Relaxed structures from a DFT study of these cases:
- tricarbonyl(trimethylenemethane)ruthenium adsorbed on a full inhibitor layer of (dimethylamino)trimethylsilane (bound by SiMe3(NMe2) → SiC5H14N* + ½ H2; 1.9 per nm²) on bare Ir(111)
- the reaction Ru(tmm)(CO)3 → C7H5O3Ru* + H* (by C-H scission; Ru(tmm)(CO)3 = tricarbonyl(trimethylenemethane)ruthenium) at a full inhibitor layer of (dimethylamino)trimethylsilane (bound by SiMe3(NMe2) → SiC5H14N* + ½ H2; 1.9 per nm²) on bare Ir(111)
- the reaction Ru(tmm)(CO)3 → Ru(tmm)(CO)2* + CO* (Ru(tmm)(CO)3 = tricarbonyl(trimethylenemethane)ruthenium) at a full inhibitor layer of (dimethylamino)trimethylsilane (bound by SiMe3(NMe2) → SiC5H14N* + ½ H2; 1.9 per nm²) on bare Ir(111)
- tricarbonyl(trimethylenemethane)ruthenium adsorbed on a full inhibitor layer of (dimethylamino)trimethylsilane (bound by SiMe3(NMe2) → SiC5H14N* + ½ H2; 1.9 per nm²), less one molecule per cell, on bare Ir(111)
- the reaction Ru(tmm)(CO)3 → C7H5O3Ru* + H* (by C-H scission; Ru(tmm)(CO)3 = tricarbonyl(trimethylenemethane)ruthenium) at a full inhibitor layer of (dimethylamino)trimethylsilane (bound by SiMe3(NMe2) → SiC5H14N* + ½ H2; 1.9 per nm²), less one molecule per cell, on bare Ir(111)

They can include metastable forms and reference structures, such as a clean host or a free molecule. Learned potentials proposed many of the starting structures, and made any amorphous part.

A slab (C22H48Ir100N3O3RuSi3), relaxed in r2SCAN+rVV10 with the first 50 atoms held:
180
Lattice="13.5546 0 0 -6.7773 11.7386 0 0 0 27.5" pbc="T T F"
Ir 0 1.565 6
Ir 2.711 1.565 6
Ir 5.422 1.565 6
Ir 8.133 1.565 6
Ir 10.844 1.565 6
Ir -1.355 3.913 6
Ir 1.356 3.913 6
Ir 4.066 3.913 6
Ir 6.777 3.913 6
Ir 9.488 3.913 6
Ir -2.711 6.261 6
Ir 0 6.261 6
Ir 2.711 6.261 6
Ir 5.422 6.261 6
Ir 8.133 6.261 6
Ir -4.066 8.608 6
Ir -1.355 8.608 6
Ir 1.356 8.608 6
Ir 4.066 8.608 6
Ir 6.777 8.608 6
Ir -5.422 10.956 6
Ir -2.711 10.956 6
Ir 0 10.956 6
Ir 2.711 10.956 6
Ir 5.422 10.956 6
Ir 1.355 0.783 8.213
Ir 4.066 0.783 8.213
Ir 6.777 0.783 8.213
Ir 9.488 0.783 8.213
Ir 12.199 0.783 8.213
Ir 0 3.13 8.213
Ir 2.711 3.13 8.213
Ir 5.422 3.13 8.213
Ir 8.133 3.13 8.213
Ir 10.844 3.13 8.213
Ir -1.356 5.478 8.213
Ir 1.355 5.478 8.213
Ir 4.066 5.478 8.213
Ir 6.777 5.478 8.213
Ir 9.488 5.478 8.213
Ir -2.711 7.826 8.213
Ir 0 7.826 8.213
Ir 2.711 7.826 8.213
Ir 5.422 7.826 8.213
Ir 8.133 7.826 8.213
Ir -4.066 10.174 8.213
Ir -1.355 10.174 8.213
Ir 1.355 10.174 8.213
Ir 4.066 10.174 8.213
Ir 6.777 10.174 8.213
Ir 0 0.004 10.38
Ir 2.72 0.008 10.43
Ir 10.845 0.009 10.399
Ir 1.36 2.342 10.401
Ir 4.06 2.342 10.399
Ir 6.777 2.344 10.385
Ir 9.503 2.343 10.4
Ir -1.359 2.355 10.436
Ir -2.7 4.682 10.406
Ir -0.014 4.683 10.41
Ir 2.717 4.697 10.381
Ir 5.421 4.712 10.409
Ir 8.135 4.693 10.383
Ir -4.064 7.044 10.375
Ir -1.353 7.042 10.371
Ir 1.364 7.045 10.378
Ir 4.078 7.048 10.437
Ir 6.764 7.04 10.397
Ir -5.423 9.395 10.384
Ir -2.711 9.41 10.405
Ir 0.003 9.394 10.381
Ir 2.725 9.387 10.406
Ir 5.411 9.386 10.402
Ir -1.374 11.733 10.41
Ir 1.361 11.737 10.382
Ir 0.014 1.55 12.549
Ir 5.451 1.58 12.548
Ir 1.368 3.93 12.54
Ir 4.064 3.923 12.546
Ir 6.792 3.895 12.55
Ir -2.716 6.284 12.543
Ir 0.008 6.281 12.549
Ir 8.155 6.253 12.541
Ir -4.08 8.589 12.546
Ir -1.342 8.596 12.546
Ir 6.793 8.624 12.545
Ir 2.692 10.962 12.548
Ir 5.436 10.958 12.544
Ir 8.12 1.559 12.559
Ir 9.477 3.916 12.55
Ir 2.693 6.252 12.555
Ir 1.339 8.603 12.555
Ir -5.44 10.947 12.558
Ir 0.017 10.948 12.55
Ir 10.844 1.549 12.691
Ir 2.719 1.59 12.684
Ir -1.356 3.937 12.71
Ir 5.445 6.252 12.712
Ir 4.062 8.623 12.678
Ir -2.708 10.931 12.705
C 10.89 1.353 14.798
C 2.942 1.779 14.775
C 4.004 8.772 14.785
H 0.815 4.053 14.911
H 9.086 4.442 14.945
H 7.719 6.428 14.935
H -5.9 10.521 14.937
H 3.929 2.21 14.993
N -1.292 4.013 14.967
N 5.606 6.249 14.975
H -0.559 10.666 14.992
N -2.667 10.827 14.977
H 11.725 0.703 15.086
H 9.976 0.838 15.114
H 6.542 4.362 15.134
H -2.349 5.847 15.131
H -0.586 6.004 15.109
H 6.856 7.962 15.141
H -2.048 8.81 15.128
H -3.805 9.039 15.113
H 3.029 9.191 15.068
H 4.764 9.493 15.111
H 5.611 0.577 15.209
H 0.109 2.444 15.165
H 2.219 2.489 15.183
H 4.777 4.307 15.174
H 1.857 6.526 15.238
C 0.016 3.502 15.424
H 2.843 5.087 15.406
C 6.858 6.904 15.423
C 5.647 4.869 15.511
C -1.417 5.396 15.482
C -2.862 9.449 15.484
C -1.343 11.269 15.468
Si 2.846 0.198 15.701
Si 10.971 2.946 15.714
Si 4.203 7.184 15.696
C 9.372 3.892 15.849
C 2.689 6.092 15.799
C -5.573 11.059 15.835
H 0.43 0.063 16.056
H 8.572 3.172 16.051
H 8.069 0.197 16.206
O 0.371 8.325 16.388
H 0.135 3.639 16.505
H 6.97 6.806 16.508
H 5.681 4.887 16.609
H -1.392 5.397 16.58
H -2.861 9.449 16.584
H -1.277 11.136 16.553
H 9.414 4.602 16.681
H -5.544 10.348 16.668
H 3.379 10.688 16.652
H 2.381 6.005 16.847
C 0.733 9.048 17.198
C 8.001 0.402 17.27
C 3.33 0.534 17.489
C 11.515 2.658 17.496
C 4.674 7.572 17.478
H 4.23 1.145 17.584
H 7.247 1.121 17.571
H 12.306 1.91 17.588
H 5.488 8.295 17.561
C 3.258 10.919 17.703
H 2.508 1.097 17.945
H 3.793 8.022 17.943
H -1.703 3.573 17.992
C 9.165 0.246 18.083
H 10.654 2.293 18.06
H 4.932 6.689 18.069
H -3.312 11.37 18.089
H 4.096 10.677 18.346
Ru 1.271 10.292 18.552
C -0.454 10.446 19.357
C 8.946 0.378 19.491
H 8.213 1.095 19.84
C 1.944 9.007 19.796
O -1.478 10.558 19.858
H 9.766 0.167 20.166
O 2.377 8.255 20.543

A slab (C22H48Ir100N3O3RuSi3), relaxed in r2SCAN+rVV10 with the first 50 atoms held:
180
Lattice="13.5546 0 0 -6.7773 11.7386 0 0 0 27.5" pbc="T T F"
Ir 0 1.565 6
Ir 2.711 1.565 6
Ir 5.422 1.565 6
Ir 8.133 1.565 6
Ir 10.844 1.565 6
Ir -1.355 3.913 6
Ir 1.356 3.913 6
Ir 4.066 3.913 6
Ir 6.777 3.913 6
Ir 9.488 3.913 6
Ir -2.711 6.261 6
Ir 0 6.261 6
Ir 2.711 6.261 6
Ir 5.422 6.261 6
Ir 8.133 6.261 6
Ir -4.066 8.608 6
Ir -1.355 8.608 6
Ir 1.356 8.608 6
Ir 4.066 8.608 6
Ir 6.777 8.608 6
Ir -5.422 10.956 6
Ir -2.711 10.956 6
Ir 0 10.956 6
Ir 2.711 10.956 6
Ir 5.422 10.956 6
Ir 1.355 0.783 8.213
Ir 4.066 0.783 8.213
Ir 6.777 0.783 8.213
Ir 9.488 0.783 8.213
Ir 12.199 0.783 8.213
Ir 0 3.13 8.213
Ir 2.711 3.13 8.213
Ir 5.422 3.13 8.213
Ir 8.133 3.13 8.213
Ir 10.844 3.13 8.213
Ir -1.356 5.478 8.213
Ir 1.355 5.478 8.213
Ir 4.066 5.478 8.213
Ir 6.777 5.478 8.213
Ir 9.488 5.478 8.213
Ir -2.711 7.826 8.213
Ir 0 7.826 8.213
Ir 2.711 7.826 8.213
Ir 5.422 7.826 8.213
Ir 8.133 7.826 8.213
Ir -4.066 10.174 8.213
Ir -1.355 10.174 8.213
Ir 1.355 10.174 8.213
Ir 4.066 10.174 8.213
Ir 6.777 10.174 8.213
Ir 0 0.004 10.38
Ir 2.72 0.008 10.43
Ir 10.845 0.009 10.399
Ir 1.36 2.342 10.401
Ir 4.06 2.341 10.398
Ir 6.777 2.344 10.385
Ir 9.503 2.343 10.4
Ir -1.359 2.355 10.436
Ir -2.7 4.682 10.406
Ir -0.014 4.684 10.41
Ir 2.717 4.696 10.38
Ir 5.421 4.713 10.41
Ir 8.135 4.693 10.383
Ir -4.064 7.044 10.375
Ir -1.354 7.042 10.372
Ir 1.364 7.044 10.379
Ir 4.078 7.049 10.437
Ir 6.764 7.04 10.397
Ir -5.423 9.395 10.384
Ir -2.711 9.41 10.406
Ir 0.002 9.394 10.382
Ir 2.724 9.387 10.406
Ir 5.411 9.386 10.402
Ir -1.374 11.733 10.41
Ir 1.361 11.737 10.383
Ir 0.015 1.55 12.55
Ir 5.451 1.58 12.548
Ir 1.366 3.928 12.539
Ir 4.066 3.922 12.544
Ir -2.717 6.283 12.543
Ir 0.009 6.281 12.55
Ir 8.154 6.253 12.542
Ir -4.081 8.589 12.547
Ir -1.342 8.596 12.547
Ir 6.793 8.624 12.546
Ir 2.691 10.962 12.549
Ir 5.436 10.958 12.544
Ir 8.12 1.56 12.56
Ir 6.792 3.895 12.551
Ir 9.477 3.916 12.55
Ir 2.692 6.254 12.556
Ir 1.339 8.602 12.556
Ir -5.44 10.947 12.557
Ir 0.017 10.948 12.551
Ir 10.843 1.549 12.691
Ir 2.719 1.59 12.685
Ir -1.355 3.937 12.71
Ir 5.446 6.253 12.713
Ir 4.061 8.624 12.676
Ir -2.708 10.931 12.705
C 10.891 1.352 14.799
C 2.951 1.784 14.775
C 3.99 8.777 14.782
H 0.814 4.056 14.915
H 9.078 4.433 14.941
H 7.72 6.403 14.942
H -5.899 10.526 14.943
H 3.942 2.207 14.987
N -1.293 4.014 14.967
H 2.652 5.374 14.974
N 5.605 6.255 14.982
H -0.561 10.66 14.99
N -2.669 10.829 14.976
H 11.731 0.706 15.086
H 9.981 0.831 15.117
H 6.483 4.338 15.124
H -2.35 5.848 15.124
H -0.587 6.004 15.109
H 6.879 7.948 15.145
H -2.06 8.808 15.125
H -3.816 9.046 15.109
H 3.011 9.187 15.064
H 4.744 9.505 15.108
H 5.614 0.572 15.212
H 0.111 2.446 15.171
H 2.237 2.502 15.184
H 4.715 4.345 15.202
C 0.015 3.504 15.428
C 6.865 6.892 15.428
C 5.613 4.876 15.517
C -1.42 5.398 15.48
C -2.871 9.451 15.481
C -1.342 11.265 15.468
Si 2.849 0.204 15.702
Si 10.97 2.946 15.714
Si 4.21 7.198 15.704
C 9.369 3.89 15.847
C 2.741 6.057 15.825
C -5.573 11.07 15.838
H 1.819 6.639 15.861
H 0.432 0.077 16.052
H 8.571 3.171 16.058
H 8.037 0.209 16.257
H 0.131 3.645 16.509
H 6.975 6.794 16.515
O 0.257 8.368 16.508
H 5.671 4.893 16.615
H -1.399 5.4 16.578
H -2.871 9.448 16.581
H -1.277 11.129 16.552
H 9.413 4.607 16.674
H 2.808 5.456 16.738
H -5.547 10.365 16.676
H 3.325 10.664 16.695
C 7.985 0.431 17.319
C 0.647 9.092 17.304
C 3.338 0.534 17.49
C 11.513 2.661 17.496
C 4.675 7.604 17.483
H 4.241 1.14 17.584
H 7.248 1.169 17.617
H 12.311 1.921 17.587
H 5.462 8.358 17.557
C 3.222 10.914 17.744
H 2.52 1.098 17.951
H -1.715 3.578 17.994
H 3.782 8.019 17.959
C 9.157 0.264 18.119
H 10.655 2.286 18.058
H 4.975 6.731 18.069
H -3.306 11.367 18.085
H 4.063 10.663 18.38
Ru 1.235 10.342 18.629
C 8.96 0.422 19.528
C -0.469 10.558 19.464
H 8.247 1.159 19.876
C 1.913 9.06 19.875
O -1.475 10.713 19.988
H 9.785 0.204 20.195
O 2.353 8.311 20.62

A slab (C22H48Ir100N3O3RuSi3), relaxed in r2SCAN+rVV10 with the first 50 atoms held:
180
Lattice="13.5546 0 0 -6.7773 11.7386 0 0 0 27.5" pbc="T T F"
Ir 0 1.565 6
Ir 2.711 1.565 6
Ir 5.422 1.565 6
Ir 8.133 1.565 6
Ir 10.844 1.565 6
Ir -1.355 3.913 6
Ir 1.356 3.913 6
Ir 4.066 3.913 6
Ir 6.777 3.913 6
Ir 9.488 3.913 6
Ir -2.711 6.261 6
Ir 0 6.261 6
Ir 2.711 6.261 6
Ir 5.422 6.261 6
Ir 8.133 6.261 6
Ir -4.066 8.608 6
Ir -1.355 8.608 6
Ir 1.356 8.608 6
Ir 4.066 8.608 6
Ir 6.777 8.608 6
Ir -5.422 10.956 6
Ir -2.711 10.956 6
Ir 0 10.956 6
Ir 2.711 10.956 6
Ir 5.422 10.956 6
Ir 1.355 0.783 8.213
Ir 4.066 0.783 8.213
Ir 6.777 0.783 8.213
Ir 9.488 0.783 8.213
Ir 12.199 0.783 8.213
Ir 0 3.13 8.213
Ir 2.711 3.13 8.213
Ir 5.422 3.13 8.213
Ir 8.133 3.13 8.213
Ir 10.844 3.13 8.213
Ir -1.356 5.478 8.213
Ir 1.355 5.478 8.213
Ir 4.066 5.478 8.213
Ir 6.777 5.478 8.213
Ir 9.488 5.478 8.213
Ir -2.711 7.826 8.213
Ir 0 7.826 8.213
Ir 2.711 7.826 8.213
Ir 5.422 7.826 8.213
Ir 8.133 7.826 8.213
Ir -4.066 10.174 8.213
Ir -1.355 10.174 8.213
Ir 1.355 10.174 8.213
Ir 4.066 10.174 8.213
Ir 6.777 10.174 8.213
Ir 5.436 0.004 10.401
Ir 8.13 0.007 10.395
Ir 10.84 0.007 10.398
Ir 1.358 2.341 10.362
Ir 4.097 2.332 10.407
Ir 6.786 2.336 10.401
Ir 9.49 2.326 10.438
Ir 12.189 2.351 10.416
Ir -0.017 4.687 10.389
Ir 2.719 4.698 10.371
Ir 5.428 4.704 10.395
Ir 8.136 4.684 10.382
Ir 10.848 4.683 10.397
Ir -1.361 7.049 10.366
Ir 6.761 7.041 10.416
Ir -4.072 7.065 10.412
Ir 1.358 7.053 10.362
Ir 4.075 7.052 10.418
Ir -5.42 9.388 10.428
Ir -2.719 9.397 10.39
Ir 0.003 9.421 10.409
Ir 2.719 9.399 10.401
Ir 5.421 9.387 10.403
Ir -6.772 11.733 10.389
Ir -4.06 11.732 10.382
Ir 0.024 1.598 12.521
Ir 2.691 1.587 12.518
Ir 1.361 3.91 12.531
Ir 4.041 3.921 12.527
Ir 9.497 3.948 12.536
Ir 6.774 3.953 12.538
Ir 2.678 6.244 12.534
Ir -2.71 6.28 12.538
Ir 0.001 6.271 12.528
Ir -1.356 8.582 12.533
Ir 1.348 8.566 12.524
Ir -2.715 10.942 12.527
Ir 5.43 10.942 12.53
Ir 2.731 10.961 12.538
Ir 8.135 6.249 12.553
Ir 6.772 8.6 12.568
Ir -5.411 10.98 12.633
Ir 10.894 1.548 12.682
Ir -1.343 3.933 12.698
Ir 5.395 6.245 12.715
Ir -4.071 8.605 12.716
Ir 4.059 8.629 12.679
Ir 5.353 1.578 12.807
Ir 8.16 1.618 12.765
Ir 0.02 10.902 12.796
C 8.257 2.224 14.593
C 0.325 10.44 14.622
C 4.87 1.573 14.672
C -5.168 11.46 14.663
H 11.91 0.261 14.843
H 2.397 0.456 14.843
C 11.261 1.149 14.75
H 2.098 5.93 14.817
C 3.845 8.849 14.774
H 3.832 4.431 14.939
H -2.231 5.954 14.857
H -1.797 8.528 14.914
H 0.677 0.197 14.969
N -1.327 4.077 14.953
H -0.037 5.729 14.96
N 5.22 6.059 14.983
H 2.819 9.165 14.996
H -2.359 10.207 15.042
Ru 6.813 0.815 15.059
H 5.546 3.99 15.105
H 0.794 4.167 15.074
H 9.138 6.686 15.084
N -3.903 8.75 15.081
H 6.365 9.009 15.142
H 4.495 9.649 15.122
H 10.302 0.846 15.177
H 10.183 4.623 15.16
H 7.193 5.368 15.205
H 7.016 7.12 15.178
O 8.838 3.022 15.261
O 3.986 1.836 15.421
C -0.081 4.727 15.401
C 4.783 4.708 15.402
C -2.384 5.006 15.388
C -2.529 9.188 15.401
O 0.551 9.552 15.375
C 6.576 6.205 15.544
H 1.021 2.065 15.749
Si 4.015 7.265 15.703
Si 12.053 2.457 15.807
C 2.37 6.414 15.761
C -4.128 7.461 15.793
Si -5.018 10.015 15.764
H 1.607 7.173 15.955
C 6.836 9.37 16.057
H -3.214 7.16 16.296
H 6.245 10.222 16.412
C 0.202 2.031 16.466
H 4.669 4.663 16.494
H -0.072 4.832 16.494
H -2.298 5.196 16.465
H 2.333 5.659 16.549
H -2.358 9.155 16.481
H 6.549 6.205 16.642
H 8.653 7.552 16.556
C 8.203 0.352 16.754
H 9.028 1.047 16.825
C 6.61 2.162 16.85
H 6.792 8.602 16.823
H 1.661 11.037 16.825
H 0.171 1.026 16.894
H 7.389 2.909 16.906
C -0.938 11.654 16.862
H 4.832 0.285 16.992
H 5.592 2.493 17
H -0.77 10.592 16.957
C 6.911 0.805 17.146
H 0.441 2.715 17.284
H 10.07 3.078 17.258
C 11.096 2.746 17.399
C 4.388 7.473 17.538
C -4.408 10.429 17.493
H -3.503 11.031 17.529
H 5.234 8.097 17.811
H 11.075 1.797 17.943
H -1.941 3.464 18.042
H 4.496 6.506 18.036
H 3.491 7.94 17.96
H -5.197 10.998 17.993
H -4.238 9.528 18.09

A slab (C22H48Ir100N3O3RuSi3), relaxed in r2SCAN+rVV10 with the first 50 atoms held:
180
Lattice="13.5546 0 0 -6.7773 11.7386 0 0 0 27.5" pbc="T T F"
Ir 0 1.565 6
Ir 2.711 1.565 6
Ir 5.422 1.565 6
Ir 8.133 1.565 6
Ir 10.844 1.565 6
Ir -1.355 3.913 6
Ir 1.356 3.913 6
Ir 4.066 3.913 6
Ir 6.777 3.913 6
Ir 9.488 3.913 6
Ir -2.711 6.261 6
Ir 0 6.261 6
Ir 2.711 6.261 6
Ir 5.422 6.261 6
Ir 8.133 6.261 6
Ir -4.066 8.608 6
Ir -1.355 8.608 6
Ir 1.356 8.608 6
Ir 4.066 8.608 6
Ir 6.777 8.608 6
Ir -5.422 10.956 6
Ir -2.711 10.956 6
Ir 0 10.956 6
Ir 2.711 10.956 6
Ir 5.422 10.956 6
Ir 1.355 0.783 8.213
Ir 4.066 0.783 8.213
Ir 6.777 0.783 8.213
Ir 9.488 0.783 8.213
Ir 12.199 0.783 8.213
Ir 0 3.13 8.213
Ir 2.711 3.13 8.213
Ir 5.422 3.13 8.213
Ir 8.133 3.13 8.213
Ir 10.844 3.13 8.213
Ir -1.356 5.478 8.213
Ir 1.355 5.478 8.213
Ir 4.066 5.478 8.213
Ir 6.777 5.478 8.213
Ir 9.488 5.478 8.213
Ir -2.711 7.826 8.213
Ir 0 7.826 8.213
Ir 2.711 7.826 8.213
Ir 5.422 7.826 8.213
Ir 8.133 7.826 8.213
Ir -4.066 10.174 8.213
Ir -1.355 10.174 8.213
Ir 1.355 10.174 8.213
Ir 4.066 10.174 8.213
Ir 6.777 10.174 8.213
Ir 2.711 0.011 10.388
Ir 5.419 0.011 10.378
Ir 10.831 0.002 10.417
Ir 13.544 0.002 10.374
Ir 1.364 2.342 10.389
Ir 4.059 2.34 10.418
Ir 6.785 2.331 10.403
Ir 9.505 2.334 10.405
Ir 12.191 2.351 10.436
Ir -2.692 4.678 10.399
Ir -0.005 4.685 10.401
Ir 2.725 4.698 10.386
Ir 5.425 4.699 10.408
Ir 8.138 4.682 10.377
Ir -4.058 7.04 10.365
Ir -1.341 7.047 10.368
Ir 4.083 7.045 10.444
Ir 6.767 7.038 10.384
Ir 1.371 7.066 10.409
Ir -2.702 9.399 10.37
Ir 0.008 9.395 10.401
Ir 2.718 9.393 10.447
Ir 5.408 9.385 10.395
Ir 8.127 9.392 10.378
Ir 1.349 11.723 10.437
Ir 0.024 1.551 12.535
Ir 1.376 3.909 12.54
Ir 6.83 3.94 12.536
Ir 9.501 3.927 12.545
Ir -0.007 6.249 12.525
Ir -2.711 6.282 12.538
Ir 8.171 6.252 12.521
Ir -4.061 8.597 12.543
Ir -1.393 8.59 12.55
Ir 6.81 8.625 12.528
Ir -5.437 10.949 12.548
Ir -2.766 10.911 12.517
Ir 5.419 10.944 12.537
Ir 5.419 1.52 12.62
Ir 8.174 1.586 12.615
Ir 4.044 3.926 12.583
Ir 2.729 6.216 12.555
Ir 2.698 10.947 12.639
Ir 2.668 1.531 12.746
Ir 10.866 1.557 12.683
Ir -1.341 3.946 12.718
Ir 5.488 6.257 12.732
Ir 4.125 8.591 12.696
Ir -0.047 10.957 12.676
Ir 1.357 8.586 12.773
H 5.336 3.07 13.559
C 5.848 0.359 14.251
C 1.297 8.039 14.573
C 7.945 1.652 14.679
C 11.178 1.42 14.77
H 8.064 6.443 14.761
C 4.358 8.634 14.801
H -1.763 11.62 14.769
H 12.197 1.046 14.914
C 2.757 1.626 14.872
H 7.53 2.634 14.917
H 0.896 4.286 14.86
N -1.208 4.099 14.966
H 6.942 4.393 15.029
N 5.958 6.237 15.013
H 7.204 7.971 15.047
H 5.237 9.257 15.021
H 6.973 11.035 14.956
C 6.954 0.666 15.131
H 3.83 1.675 15.095
H 2.378 2.618 15.134
H 9.121 4.3 15.114
H -2.379 5.873 15.085
H -0.626 6.123 15.054
Ru 0.914 10.161 15.057
H 10.541 0.629 15.18
H 8.879 1.546 15.218
H 0.306 2.644 15.221
H 3.519 9.227 15.158
H 5.201 4.284 15.345
C 7.236 6.913 15.321
C 0.145 3.702 15.414
C -1.421 5.486 15.439
O 1.288 7.188 15.388
C 6.098 4.868 15.536
H 2.963 5.266 15.522
H -3.34 10.151 15.493
Si 11.148 2.973 15.768
Si 4.626 7.14 15.864
C -0.471 9.254 15.916
C 9.589 3.961 16.044
C -6.347 11.299 15.993
Si 2.092 0.417 16.157
C 7.051 0.12 16.418
H 13.15 0.14 16.389
C 3.402 5.821 16.354
H 7.467 6.815 16.388
C -3.483 10.739 16.406
H 0.279 3.901 16.483
H -1.387 5.524 16.536
O -1.213 8.602 16.502
C 2.061 9.944 16.521
H 8.863 3.365 16.6
H 9.822 4.841 16.647
H 6.311 4.889 16.614
H 7.257 10.362 16.556
H -2.508 11.091 16.743
H 2.596 6.249 16.947
H -0.609 11.513 16.938
H 3.943 5.123 16.998
H 7.85 0.479 17.059
H 3.425 2.784 17.087
H -3.86 10.056 17.173
H 6.027 8.542 17.426
H -0.803 2.09 17.5
C 11.78 2.586 17.494
C 5.294 7.739 17.518
O 2.663 9.864 17.5
N 1.959 1.377 17.619
H 11.061 1.916 17.976
C 3.012 2.307 17.976
H -1.702 3.481 18.12
H 5.74 6.929 18.103
H 4.456 8.13 18.1
H 3.84 1.822 18.522
H 0.59 0.079 18.555
H 2.618 3.099 18.626
C 1.394 0.77 18.811
H 2.144 0.216 19.4
H 0.973 1.541 19.468

A slab (C15H42Ir100N3Si3), relaxed in r2SCAN+rVV10 with the first 50 atoms held:
163
Lattice="13.5546 0 0 -6.7773 11.7386 0 0 0 25" pbc="T T F"
Ir 0 1.565 6
Ir 2.711 1.565 6
Ir 5.422 1.565 6
Ir 8.133 1.565 6
Ir 10.844 1.565 6
Ir -1.355 3.913 6
Ir 1.356 3.913 6
Ir 4.066 3.913 6
Ir 6.777 3.913 6
Ir 9.488 3.913 6
Ir -2.711 6.261 6
Ir 0 6.261 6
Ir 2.711 6.261 6
Ir 5.422 6.261 6
Ir 8.133 6.261 6
Ir -4.066 8.608 6
Ir -1.355 8.608 6
Ir 1.356 8.608 6
Ir 4.066 8.608 6
Ir 6.777 8.608 6
Ir -5.422 10.956 6
Ir -2.711 10.956 6
Ir 0 10.956 6
Ir 2.711 10.956 6
Ir 5.422 10.956 6
Ir 1.355 0.783 8.213
Ir 4.066 0.783 8.213
Ir 6.777 0.783 8.213
Ir 9.488 0.783 8.213
Ir 12.199 0.783 8.213
Ir 0 3.13 8.213
Ir 2.711 3.13 8.213
Ir 5.422 3.13 8.213
Ir 8.133 3.13 8.213
Ir 10.844 3.13 8.213
Ir -1.356 5.478 8.213
Ir 1.355 5.478 8.213
Ir 4.066 5.478 8.213
Ir 6.777 5.478 8.213
Ir 9.488 5.478 8.213
Ir -2.711 7.826 8.213
Ir 0 7.826 8.213
Ir 2.711 7.826 8.213
Ir 5.422 7.826 8.213
Ir 8.133 7.826 8.213
Ir -4.066 10.174 8.213
Ir -1.355 10.174 8.213
Ir 1.355 10.174 8.213
Ir 4.066 10.174 8.213
Ir 6.777 10.174 8.213
Ir 10.852 0.005 10.41
Ir 1.352 2.349 10.387
Ir 6.781 2.348 10.376
Ir 9.505 2.338 10.401
Ir 4.064 2.35 10.382
Ir 12.192 2.351 10.434
Ir -2.702 4.683 10.403
Ir -0.016 4.686 10.413
Ir 2.715 4.706 10.383
Ir 5.422 4.715 10.407
Ir 8.134 4.694 10.383
Ir -4.068 7.049 10.383
Ir -1.354 7.042 10.378
Ir 1.361 7.046 10.382
Ir 6.759 7.042 10.412
Ir 4.077 7.053 10.436
Ir -2.709 9.401 10.393
Ir 0.003 9.393 10.388
Ir 2.726 9.387 10.406
Ir 5.417 9.387 10.408
Ir 8.128 9.395 10.391
Ir -6.77 11.734 10.403
Ir -4.081 11.736 10.378
Ir -1.366 11.729 10.406
Ir 1.363 11.735 10.383
Ir 2.72 1.605 12.544
Ir 9.465 3.912 12.542
Ir 8.153 6.247 12.547
Ir -2.712 6.285 12.541
Ir -4.069 8.571 12.549
Ir 2.689 10.958 12.546
Ir 0.016 1.572 12.551
Ir 5.439 1.584 12.558
Ir 8.111 1.562 12.552
Ir 1.368 3.922 12.554
Ir 4.055 3.908 12.552
Ir 6.789 3.898 12.551
Ir 0.001 6.284 12.553
Ir 2.688 6.253 12.558
Ir -1.344 8.604 12.566
Ir 1.34 8.607 12.56
Ir 6.801 8.623 12.563
Ir -2.697 10.976 12.591
Ir 0.011 10.958 12.562
Ir 5.46 10.955 12.555
Ir 10.835 1.545 12.68
Ir -1.359 3.926 12.708
Ir 5.428 6.248 12.711
Ir 4.064 8.632 12.676
Ir -5.396 10.946 12.723
H -3.021 11.084 14.383
C -4.184 11.367 14.39
H 2.624 0.724 14.613
C 10.718 1.396 14.786
C 4.098 8.87 14.776
H -2.703 5.772 14.915
H 2.318 5.781 14.926
N -1.481 4.056 14.961
H 7.561 5.969 15.003
N 5.457 6.169 14.973
H -1.654 8.71 15.043
H 10.838 0.345 15.083
H 9.713 1.691 15.11
H 6.068 4.15 15.146
H 9.958 4.249 15.081
H 4.314 4.38 15.104
H -0.359 5.835 15.127
H 3.18 9.381 15.096
H 4.931 9.524 15.058
H 0.901 2.288 15.2
H 0.604 4.356 15.19
H 6.978 7.631 15.169
H 0.19 0.69 15.295
C -2.692 4.784 15.39
H -3.91 7.36 15.394
C -0.332 4.808 15.51
C 5.25 4.793 15.486
C 6.786 6.597 15.46
C 0.164 1.688 15.738
Si 11.99 2.379 15.68
Si 4.185 7.282 15.699
C 2.576 6.355 15.824
H 7 9.647 15.912
H 1.769 7.077 15.979
C -1.891 9.188 16.018
H -1.491 10.203 15.974
Si -4.284 10.595 16.149
N -3.309 9.181 16.294
C -3.846 7.842 16.38
H -2.689 4.915 16.478
H 6.844 6.495 16.55
H -0.38 4.837 16.607
H 5.231 4.798 16.584
H 2.594 5.663 16.672
C 7.548 10.154 16.708
H 0.483 1.616 16.782
H 8.713 7.851 16.819
H -1.344 8.635 16.793
H 4.279 0.418 16.894
H -3.202 7.227 17.022
H 6.98 11.04 16.987
H 2.691 1.127 17.15
C 3.257 0.196 17.214
C 11.452 2.56 17.476
C 4.689 7.624 17.479
H 10.413 2.873 17.588
H 5.56 8.275 17.559
H 7.591 9.501 17.584
H 11.542 1.57 17.935
H 3.851 8.142 17.954
H -1.469 3.236 18.057
H 4.876 6.718 18.062
H -3.484 11.623 18.261
